V5Ge2As (space group I4/mcm)
functional: r2SCAN
interband ε2 (3 eV): 13
interband ε2 (5 eV): 9.7